First-principles data

Crystal  Space group  Theory  Minimum optical phonon frequency ω_min at the Γ point (imaginary modes negative) [1/cm]
Fe3Si  Pm-3m  SevenNet-l3i5 (machine-learned potential)  179.7